DFT results

With DFT-r2SCAN, we obtain for SrVAlS4 (space group No. 125) a second-order elastic constant C44 of 14.06 GPa, a highest spin magnetic moment among all atomic sites of 1.778 Bohr magnetons, a polycrystalline Poisson's ratio ν (Hill average) of 0.282, a longitudinal sound velocity v_l (polycrystalline) of 4.675 km s⁻¹, an isotropic aggregate V_S of 2.574 km s⁻¹ and a Debye temperature from elastic constants of 295.5 K.

With DFT-PBEsol, we obtain for F_C (site 1 of 2) in Nb4WC2N3 (space group No. 156) (1/8 substitution) a substitution energy of -1.91 eV.

Calculations on Bi2Sb2S3Te3 (space group No. 10) with DFT (LDA) (remark: doubtful: the gap is so narrow that the bands may be crossed or inverted) yield a calculated lowest direct band-gap energy E_dir of 0.092 eV.

Calculations on Cd5HgS3Se3 (space group No. 8) with DFT-r2SCAN yield a hole effective mass (harmonic mean over directions) of 0.237 m_e and an excess enthalpy over a mechanical mixture of R3m Hg2SSe and R3m Cd2SSe of 4.875 meV per atom.

Calculations on a (110)-oriented Y4AgZn surface (space group No. 123) (film thickness 7.5 Å) with DFT-HSE06 yield a D(E) averaged from about 0.2 eV below to about 0.2 eV above E_F of 0.972 states/eV per atom.

Calculations on neutral Nb_As (next to 6 Nb) in TaNb7As3P5 (space group No. 5) (calculated in a cell of 32 atoms) with B3PW91 (remark: doubtful) yield a calculated widest gap in the density of states around E_F of 0.459 eV and a calculated occupied-unoccupied gap of 0.459 eV.

With DFT-r2SCAN, we obtain for GaBP2 (space group No. 26) a unit-cell edge length a of 3.474 Å, a unit cell dimension b of 6.175 Å and a unit-cell edge length c of 5.822 Å.

Calculations on a (001)-oriented NbW surface (space group No. 129) (film thickness 6.5 Å) with TM yield a D(E) averaged from about 0.2 eV below to about 0.2 eV above E_F of 1.663 states/eV per atom.

Calculations on neutral V_As (site 4 of 4) in Ga6NAs4Sb (space group No. 8) (relative to the pure elements, supercell of 36 atoms) with r2SCAN+SOC (remark: doubtful: it includes the strain energy of another functional's geometry) yield a formation enthalpy of 2.74 eV.

With optB88-vdW, we obtain for Nb_Si in wurtzite-derived ZnSiN2 (1/8 substitution) (remark: doubtful: it includes the strain energy of another functional's geometry) a substitution energy of 2.49 eV.

With DFT-r2SCAN, we obtain for a (100)-oriented TiNi4Cu3 surface (space group No. 139) (film thickness 5.5 Å) a mean nearest-neighbour distance of 2.429 Å, a film thickness measured between the outermost atomic centers of 3.815 Å and a smallest interatomic separation of 2.382 Å.

Calculations on Pb substituting for Ti in B11 TiAg (space group P4/nmm) (1 in 16) with mBEEF yield a D(E) averaged from about 0.4 eV below to about 0.4 eV above E_F of 0.552 states/eV per atom.

Calculations on C_Se in wurtzite MgSe (space group No. 186) (1/24 substitution) with DFT-PBEsol (remark: doubtful: differences from other cells or methods may come from unequal k-meshes, smearings or other settings) yield a highest spin magnetic moment among all atomic sites of 1.078 Bohr magnetons.

With PET-OMat-S (machine-learned potential), we obtain for Pd3NiSi3Ge (space group No. 6) an isotropic aggregate V_S of 2.614 km s⁻¹ and a Debye temperature from elastic constants of 356.3 K.

Calculations on Ni substituting for Si (site 1 of 2) in B3Si (space group Imma) (1 in 8) with r2SCAN+rVV10 yield a substitution energy of 2.09 eV.

With DFT-PBEsol, we obtain for neutral V_Bi in Ca2BiO4 (space group No. 227) (relative to the pure elements, supercell of 56 atoms) a formation enthalpy of 6.39 eV.

Calculations on HfZrTiTe6 (space group No. 8) with r2SCAN+D3(BJ) yield an E_f of -0.95 eV per atom.

Calculations on a (001)-oriented LaAuZn2 surface (space group No. 63) (film thickness 13.5 Å) with BLYP (remark: doubtful: it includes the strain energy of another functional's geometry) yield an E_surf of 0.89 J/m^2.

With rev-vdW-DF2, we obtain for Pt2SSe3 (space group No. 156) a D(E) averaged from about 0.4 eV below to about 0.4 eV above E_F of 0.269 states/eV per atom.

Calculations on Sc3O (space group No. 167) with MACE-MPA-0 (machine-learned potential) yield a K_0 of 91 GPa.

Calculations on Co2PtRh12 (space group No. 87) with DFT-HSE06 yield an E_f of -0.08 eV per atom.

With MACE-MPA-0 (machine-learned potential), we obtain for neutral V_O (site 5 of 6) in Al4GeSiO10 (space group No. 38) (relative to the pure elements, supercell of 48 atoms) a formation enthalpy of 4.96 eV.

With DFT-PBEsol, we obtain for Ba2MgAu6Si (space group No. 166) an E_f of -0.52 eV per atom.

With SevenNet-l3i5 (machine-learned potential), we obtain for VWGe4 (space group P4/mmm) an E_f of 0.01 eV per atom.